Computed values

We ran RPBE on r2SCAN geometries on Re diffusing by the vacancy mechanism in orthorhombic Si2 Zr1 (Cmcm) (substitutional on the Zr site, bound to V_Zr, lattice parameters c < a < b) (remark: the same calculation in r2SCAN missed its lab check; an upper bound) and found that its Q at fixed vacancy concentration is 3.45 eV. When Sn migration by the vacancy mechanism in TaC (Fm-3m) (on C's site, paired with a vacancy of C) is calculated with r2SCAN (remark: this method missed its lab check), the Q at fixed vacancy concentration is 3.07 eV.